KLiVF6 in F-43m, cubic by PBE -> density of states within about 0.2 eV of the Fermi level 0.804 states/eV per atom, spin polarisation near the Fermi level 100 %, largest spin moment on one atom 1.055 μB
L10 TiGa, -1.2% uniaxial strain along [001] by MACE-MPA-0 (machine-learned potential) (remark: without LO-TO splitting) -> top optical phonon 248 cm-1
Ag2CuSn in Pmm2, orthorhombic by PBEsol -> energy of formation 0.01 eV/atom
WTiSi2 in Pmc21, orthorhombic by SevenNet-0 (machine-learned potential) -> lowest optical phonon at the zone centre (negative if imaginary) 90.13 cm⁻¹
NbNi3 in Pmmn, -1% biaxial strain in the (001) plane by PBE -> density of states within about 0.2 eV of the Fermi level 0.655 states/eV per atom, energy relative to the unstrained cell 2.982 meV/atom, mean in-plane stress, positive in tension -3.596 GPa
In2GaP3 in I-4m2, -3% biaxial strain in the (110) plane by GW (G₀W₀@PBE) -> calculated smallest direct gap 1.527 eV
HfS2, two-dimensional structure, +2% uniaxial strain along a shortest lattice vector by HSEsol -> calculated band gap 2.10 eV
MnBi2Se4, two-dimensional structure by HSE06 -> largest spin moment on one atom 4.475 μB
Cd4ZnHgTe6 in Pm, monoclinic, +1.5% uniaxial strain along [010] by PET-OMat-S (machine-learned potential) -> energy relative to the unstrained cell 0.951 meV/atom, uniaxial stress, positive in tension 0.572 GPa
Cs2LiBiBr6 in P4/mmm, tetragonal by PET-OMat-S (machine-learned potential) -> shear modulus (Hill average) 6.47 GPa, Young's modulus (Hill average) 16.89 GPa, elastic constant C11 42.50 GPa, elastic constant C12 9.01 GPa, elastic constant C13 7.27 GPa, elastic constant C33 14.72 GPa
LiInOTe in Pmm2, -1.6% biaxial strain in the (001) plane by r2SCAN -> density of states within about 0.2 eV of the Fermi level 0.205 states/eV per atom, mean Fermi velocity 4.986 10⁵ m/s
W2MoSi6 in Fmmm by PET-OMAD-S (machine-learned potential) -> lowest optical phonon at the zone centre (negative if imaginary) 140.0 cm⁻¹